Computed values

Crystal  Symmetry  Case  Functional  Remark  Result
NbNiB2  Pnma  -  r2SCAN + spin-orbit coupling  The undoped crystal's own electrons and holes change the coefficient by 10 μV/K or more up to 10²¹ per cm³ at 300 K, up to 10²¹ at 600 K and up to 10²¹ at 900 K, and the second set's often at heavier doping and lower temperature too. Those values, of which some even have their sign reversed, hang on the overlap, and on giving electrons and holes the same relaxation time. r2SCAN can close a real gap  Seebeck coefficient along c at zero doping and T = 300 K -2 uV/K
PtTa3  Pm-3n  -  r2SCAN  -  lowest plasmon frequency 16.47 eV
IrAg2RbCl8  P-1  -  r2SCAN+rVV10  -  main component Vzz of the EFG tensor at Ir -12.5 ×10²¹ V/m²; EFG asymmetry (Ir) 0.55; size of the Ir NMR quadrupolar coupling CQ 248 MHz; highest-frequency Ir NQR line 130 MHz
CuAu-ordered InGaP2  P-4m2  neutral Ga vacancy, Ga-rich  r2SCAN  ends as P on Ga's site beside a vacancy of P  ΔEf 3.90 eV
Ga3Co4Ge  P4/mmm  -  r2SCAN  -  lowest plasmon frequency 19.89 eV; hyperbolic bandwidth 0.00 eV
AuSb2P  Cm  -  r2SCAN  -  main component Vzz of the EFG tensor at Au 13.3 ×10²¹ V/m²; EFG asymmetry (Au) 0.94; size of the Au NMR quadrupolar coupling CQ 176 MHz; highest-frequency Au NQR line 100 MHz
Bi2Pd9Fe  P4/mmm  -  r2SCAN + spin-orbit coupling  -  magnetocrystalline anisotropy K -0.17 MJ/m³; magneto-crystalline anisotropy energy E_MCA -0.21 meV per magnetic atom
HfCrAgS4  Imma  -  r2SCAN + spin-orbit coupling  -  orbital moment of Cr for a-axis magnetisation -0.020 μB